DFT results

Calculations on tetragonal Cu2NbSe4 (space group P-42m) with r²SCAN+rVV10 yield an exfoliation energy of 19.4 meV/Å², an exfoliation energy of 90 meV/atom, a layer states at Fermi level of 0.43 per eV per atom and a layer work function of 5.76 eV.

Calculations on ThPoO (space group P4/nmm) with r²SCAN+rVV10 yield an exfoliation energy of 23.2 meV/Å², an exfoliation energy of 64 meV/atom, a layer ionisation energy of 5.35 eV and a layer electron affinity of 4.29 eV.

Calculations on monoclinic C8H7KO2Se (space group P2_1/c) with r²SCAN+rVV10 yield an exfoliation energy of 12.3 meV/Å², an exfoliation energy of 10 meV/atom, a layer ionisation energy of 4.32 eV and a layer electron affinity of 1.27 eV.

With r²SCAN+rVV10, we obtain for monoclinic CrPTeS3 (space group C2/m) an exfoliation energy of 15.8 meV/Å², an exfoliation energy of 59 meV/atom and a layer ionisation energy of 6.23 eV.

Calculations on trigonal HgGaSeBr (space group P3m1) with r²SCAN+rVV10 yield an exfoliation energy of 20.9 meV/Å², an exfoliation energy of 65 meV/atom, a layer step in vacuum level of 1.25 eV and a layer thickness between outermost nuclei of 6.34 Å.

Calculations on monoclinic AuO (space group C2/m) with r²SCAN+rVV10 yield an exfoliation energy of 33.3 meV/Å², an exfoliation energy of 159 meV/atom and a layer ionisation energy of 5.38 eV.

Calculations on Ca2N (space group P-3m1) with r²SCAN+rVV10 yield an exfoliation energy of 76.2 meV/Å², an exfoliation energy of 282 meV/atom, an exfoliation energy from a better stacking of 77.1 meV/Å², a layer states at Fermi level of 0.49 per eV per atom and a layer work function of 3.77 eV.

Calculations on rhombohedral BeTe (space group R-3m) with r²SCAN+rVV10 yield an exfoliation energy of 10.3 meV/Å², an exfoliation energy of 35 meV/atom and an exfoliation energy from a better stacking of 15.9 meV/Å².

With r²SCAN+rVV10, we obtain for orthorhombic UBr2Cl (space group Cmcm) an exfoliation energy of 14.7 meV/Å², an exfoliation energy of 68 meV/atom, a layer ionisation energy of 4.64 eV and a layer electron affinity of 3.81 eV.

Calculations on NbSe2 (space group P63/mmc) with r²SCAN+rVV10 yield an exfoliation energy of 22.6 meV/Å², an exfoliation energy of 79 meV/atom, a layer ionisation energy of 5.60 eV and a layer electron affinity of 5.52 eV.

With r²SCAN+rVV10, we obtain for RhSnS4 (space group C2/m) an exfoliation energy of 26.6 meV/Å², an exfoliation energy of 99 meV/atom, an exfoliation energy from a better stacking of 33.1 meV/Å², a layer states at Fermi level of 0.58 per eV per atom and a layer work function of 6.67 eV.

With r²SCAN+rVV10, we obtain for CoNbTe2 (space group Cmce) an exfoliation energy of 24.9 meV/Å², an exfoliation energy of 77 meV/atom, a layer states at Fermi level of 0.53 per eV per atom, a layer work function of 4.49 eV and a layer thickness between outermost nuclei of 4.68 Å.

With r²SCAN+rVV10, we obtain for orthorhombic ScOBr (space group Pmmn) an exfoliation energy of 13.8 meV/Å², an exfoliation energy of 32 meV/atom, a layer ionisation energy of 7.61 eV and a layer electron affinity of 3.86 eV.

With r²SCAN+rVV10, we obtain for PtTe (space group R-3m) an exfoliation energy of 29.9 meV/Å², an exfoliation energy of 100 meV/atom, an exfoliation energy from a better stacking of 41.4 meV/Å², a layer states at Fermi level of 0.56 per eV per atom and a layer work function of 4.77 eV.

With r²SCAN+rVV10, we obtain for rhombohedral Ca2LaZn2Si2 (space group R-3m) an exfoliation energy of 63.8 meV/Å², an exfoliation energy of 137 meV/atom, an exfoliation energy from a better stacking of 64.3 meV/Å², a layer states at Fermi level of 0.64 per eV per atom and a layer work function of 3.37 eV.

Calculations on GaBr (space group C2/m) with r²SCAN+rVV10 yield an exfoliation energy of 9.7 meV/Å², an exfoliation energy of 49 meV/atom, a layer ionisation energy of 4.82 eV, a layer electron affinity of 3.83 eV and a layer thickness between outermost nuclei of 3.75 Å.